Formula, Space group, Case, Method, Remark, Result
bixbyite In2O3, Ia-3, "Mg on In's site next to interstitial F, charge -1, spin 1/2, on the In site with 6 O at a mean 2.18 Å, about C1 symmetry, nucleus: O with 3 In at 2.12 to 2.18 Å and 1 Mg at 2.19 Å, 2.61 Å from the atom with the most spin", HSE06, "a lower, rearranged state exists", ¹⁷O isotropic hyperfine coupling constant -18.0 MHz; ¹⁷O anisotropic hfi parameter (A∥ − a)/2 -11.5 MHz; oxygen-17 quadrupole coupling constant (QCC) 1.75 MHz; EFG asymmetry parameter η 0.71; N↑ − N↓ in the atom's Voronoi cell 0.065 electrons; Ns↑ − Ns↓ in the atom's PAW sphere 0.003 electrons
activated complex through which MoO2I2 and TiCl4 exchange ligands in the gas phase to form MoO2ClI and TiCl3I, -, "singlet path, step 2 of 2", ωB97X-D3(BJ), -, r_Mo–I (bond cleaved in the reaction) 3.23 Å; Mayer bond order of the Mo–I bond broken in the reaction 0.29; r_Ti–Cl (bond cleaved in the reaction) 3.07 Å; Mayer bond order of the Ti–Cl bond broken in the reaction 0.15; Mo–Cl separation for the bond created by the reaction 2.31 Å; Mo-Cl MBO (bond formed on reaction) 0.86
"adsorbed W 3-mer on O-modified Mo(110) (2×1 adlayer, θ = 1/2, threefold-coordinated sites)", -, "lowest form found, including any reaction with the surface", r2SCAN+rVV10, "this method missed its lab check; it reacts with the surface, and a lower structure may well be missing", "island binding energy per atom with respect to well-separated adatoms (> 0 if bound) 1.24 eV; E_form per atom (vs. bulk metal) 1.30 eV; average binding energy per atom of the supported cluster, free-atom reference (positive = bound) 7.05 eV"
"single platinum adatom at an A-type step, with its square microfacet, on Ir(111)", -, -, transition-state theory on RPBE with r2SCAN+rVV10's prefactor, the same calculation in r2SCAN+rVV10 missed its lab check on barriers, hopping rate per path for step descent at 25 °C 2.2e+07 s⁻¹; hopping rate per path for step descent at 100 °C 2.1e+08 s⁻¹; hopping rate per path for step descent at 250 °C 2.7e+09 s⁻¹; hopping rate per path for step descent at 400 °C 1.1e+10 s⁻¹
Hdmap adsorbed on Al-terminated Ni2Al3(10-11), -, Hdmap: 1-dimethylamino-2-propanol, rev-vdW-DF2, -, nearest surface Al distance from adsorbate O 2.02 Å; nearest surface Al distance from adsorbate N 2.29 Å; longest C-C bond length in the adsorbate 1.54 Å; C-O bond length of the adsorbed species 1.47 Å; d_max(C-N) within the adsorbate 1.50 Å
amorphous Ga-Zn oxide (Ga:Zn = 1:1), -, "O atom (neighbours Ga at 1.83 Å (which has 4 O), Ga at 1.88 Å (4 O), Ga at 2.11 Å (5 O)), defect-free, quenched sample 7, 1 eV broadening, energy scale calibrated to ZnO's measured peak", r2SCAN with a full core hole, not checked against measurements; a learned potential made the glass, "O K-edge absorption cross section at the 1st of 2 peaks 1.26 Mb; O K-edge XANES peak height (absolute cross section, 2nd of 2 peaks) 0.60 Mb"
wurtzite ZnO, P63mc, "K on Zn's site, charge 0, spin 1/2, about Cs symmetry, nucleus: O with 4 Zn at 1.93 to 1.99 Å, 2.85 Å from the atom with the most spin, mean of 2 alike", HSE06, -, ¹⁷O isotropic hyperfine coupling constant -4.35 MHz; ¹⁷O anisotropic hfi parameter (A∥ − a)/2 -7.60 MHz; oxygen-17 quadrupole coupling constant (QCC) -0.47 MHz; EFG asymmetry parameter η 0.61; N↑ − N↓ in the atom's Voronoi cell 0.041 electrons; Ns↑ − Ns↓ in the atom's PAW sphere 0.001 electrons
gas-phase conversion of AlH2(CH3) to AlH3 via protonolysis by H2 with release of CH4, -, -, r2SCAN-D4//ωB97X-D3(BJ), -, ΔH_rxn at 298 K -9.4 kJ mol⁻¹
monoclinic gallium oxide, -, "calcium–titanium defect pair (Ca(Ga)–Ti(Ga)), in its lowest form at each charge", HSEsol, not checked against measurements, "ΔV_rel (q = +1, EF = EV) 11.1 Å³; defect relaxation volume in charge state +1 at EF = E_CBM 18.2 Å³"
4H-silicon carbide, -, "fluorine–germanium defect pair (F(C)–Ge(Si)), 4H polytype, charge 0, spin 1/2, on the hexagonal site of Si and the quasi-cubic site of C, about C1 symmetry, nucleus: F with 1 Si at 1.65 Å, part of the defect, 2.27 Å from the atom with the most spin", DD-PBE0 on HSE06 geometries, -, Fermi contact hyperfine constant for ¹⁹F 146 MHz; anisotropic ¹⁹F hyperfine constant b (A∥ = a + 2b) 14.6 MHz; N↑ − N↓ in the atom's Voronoi cell 0.017 electrons
a-Al2O3/a-SiO2 interface with a nearby oxygen vacancy, -, "0.9 Å into the amorphous SiO2 from interface 1, total charge 0, reaction: Si-Si + H2O → Si-OH + H-Si", r2SCAN, one path at one site in one model; an end point may not be fully relaxed; the path dips below its end; the products have a lower arrangement; not checked against measurements, EFS relative to neutral site + H2O(g) 0.37 eV
gaseous BMeBr2, -, name: dibromo(methyl)borane, G0W0@ωB97X-D3(BJ)//ωB97X-D3(BJ), -, "binding energy of occupied level 7, counted from the highest, with levels of like energy grouped 14.9 eV; binding energy of occupied level 8, counted from the highest, with levels of like energy grouped 15.3 eV; binding energy of occupied level 9, counted from the highest, with levels of like energy grouped 16.4 eV"